First-principles data

Q: What does DFT (PBEsol) give for ScPd$_{2}$Mg$_{2}$ (P$\bar{3}$m1) (with the lattice vectors of ScPd$_{2}$In$_{2}$)?
A: The ρλ product along [001] is 10.56 10⁻¹⁶ Ω m².

Task: estimate the r2SCAN meta-GGA result for MgLa$_{2}$SiO$_{6}$ (R$\bar{3}$).
Answer: formation enthalpy -3.44 eV/atom

Q: What does HISS give for CaCu$_{4}$P$_{2}$ (R$\bar{3}$m) ((0001) in-plane biaxial strain of +1%, no out-of-plane cell relaxation)?
A: The DOS within ~0.2 eV of E$_{F}$ is 0.060 states/eV per atom, the energy relative to the unstrained structure is 2.310 meV per atom and the average in-plane normal stress (+ tensile, − compressive) is 2.505 GPa.

Q: What does PET-OMat-S (machine-learned potential) give for FeBi2 (I4/mcm)?
A: The formation enthalpy is 0.31 eV/atom.

Task: estimate the DFT (PBEsol) result for NbPdGe (P6$_{3}$/mmc).
Answer: elastic modulus C$_{33}$ 256.6 GPa, elastic modulus C$_{44}$ 59.95 GPa, orientationally averaged unscreened plasma frequency 3.136 eV, ab-plane unscreened plasma frequency 3.003 eV, ħω_p,c 3.387 eV and orientation-averaged ρλ product 16.71 10⁻¹⁶ Ω m²

Task: estimate the DFT (PBEsol) result for BaCaZn$_{2}$Ge$_{2}$ (P$\bar{3}$m1) (remark: without LO-TO splitting).
Answer: highest-frequency Γ mode without LO–TO splitting 216 cm^-1

Task: estimate the HSE06 hybrid DFT result for La$_{2}$PdPtIn$_{2}$Ga$_{4}$ (C222).
Answer: longitudinal wave speed c$_{L}$ in a polycrystal 4.151 km s⁻¹, isotropic aggregate V$_{S}$ 2.248 km s⁻¹ and Debye temperature from elastic constants 270.6 K

Task: estimate the DFT (PBEsol) result for NaBaZr$_{2}$O$_{6}$ (P4/mmm).
Answer: lowest optical phonon frequency at Γ (imaginary shown as negative) -54.64 cm^-1

Task: estimate the r2SCAN meta-GGA result for half-Heusler magnesium silver antimonide.
Answer: bulk modulus K 66 GPa

Q: What does DFT (PBEsol) give for GaAl2N3 (C222)?
A: The V/N is 10.8 Å³/atom.

Task: estimate the rev-vdW-DF2 result for ordered Pt$_{3}$Te$_{1.5}$Se$_{0.5}$ (R3) (remark: doubtful).
Answer: DOS within ~0.2 eV of E$_{F}$ 0.343 states/eV per atom

Q: What does DFT (PBEsol) give for Na$_{2}$FeO$_{2}$ (P$\bar{3}$m1) (remark: not the ground state)?
A: The lowest optical phonon frequency at Γ (imaginary shown as negative) is 118.0 cm^-1.

Task: estimate the r2SCAN meta-GGA result for CoNiGe$_{4}$ (R$\bar{3}$m).
Answer: a-axis length 3.979 Å, lattice parameter c 19.52 Å, volumetric mass density 7.598 g/cm3, average nearest-neighbor distance 2.421 Å, minimum first-shell coordination distance d$_{min}$ of Co 2.407 Å and distance from Co to its farthest first-shell neighbor 2.427 Å

Task: estimate the r²SCAN+D4 result for Bi$_{3}$AlS$_{6}$ (R3m).
Answer: harmonic mean of the directional hole effective masses 0.784 m₀

Q: What does MACE-MPA-0 (machine-learned potential) give for Ba$_{2}$CaTaO$_{6}$ (C2/m)?
A: The V/N is 15.9 Å³/atom.

Q: What does PET-OMAD-S (machine-learned potential) give for SrMg2PAs (I4mm)?
A: The lowest optical phonon frequency at Γ (imaginary shown as negative) is 54.64 cm^-1.

Task: estimate the r2SCAN meta-GGA result for ordered Ga$_{0.2}$Al$_{0.8}$P (I$\bar{4}$).
Answer: ε$_{∞}$ (isotropic average) 7.702 and n$_{∞}$ (orientational average) 2.775

Q: What does HSE06 hybrid DFT give for CaCd$_{5}$ (P6/mmm) (with the lattice vectors of CaAu$_{5}$)?
A: The DOS within ~0.2 eV of E$_{F}$ is 0.346 states/eV per atom.

Task: estimate the DFT (PBEsol) result for CsKCd$_{2}$As$_{2}$ (P$\bar{3}$m1) (remark: without LO-TO splitting).
Answer: highest-frequency Γ mode without LO–TO splitting 190 cm^-1

Q: What does vdW-DF-cx give for L12 TaCo$_{3}$ (Pm$\bar{3}$m) (remark: without LO-TO splitting)?
A: The highest-frequency Γ mode without LO–TO splitting is 269 cm^-1.

Task: estimate the B3LYP result for gamma-tungstia.
Answer: calculated direct band gap 3.024 eV
In experiments on it, the smallest direct gap is 3.5 eV (direct optical gap, photoelectrochemical).

Task: estimate the r2SCAN meta-GGA result for ordered Sn$_{0.25}$Si$_{0.25}$Ge$_{0.5}$ (P3m1) (at 4.5 GPa).
Answer: a-axis length 4.022 Å, lattice parameter c 6.700 Å, volumetric mass density 5.165 g/cm3, average nearest-neighbor distance 2.450 Å, minimum first-shell coordination distance d$_{min}$ of Ge 2.419 Å and distance from Ge to its farthest first-shell neighbor 2.530 Å

Q: What does r2SCAN meta-GGA give for Cu$_{2}$HgSiSeS$_{2}$Te (Cm) (ε_[100] = -0.5%, uniaxial)?
A: The V/N is 22.1 Å³/atom.

Q: What does DFT-LDA give for W2Cu (P-3m1)?
A: The lowest optical phonon frequency at Γ (imaginary shown as negative) is 73.27 cm^-1.